At the evGW0@PBEsol level, ordered NaMgP$_{0.5}$Sb$_{0.5}$ (space group P4mm) shows a calculated minimum direct band gap of 1.699 eV.